First-principles data

r2SCAN+rVV10//rev-vdW-DF2 gives CpH(ads) → Cp(ads) + H(ads) on Ir(100) (remark: not checked against measurements) an energy of reaction with all species adsorbed separately of -0.85 eV.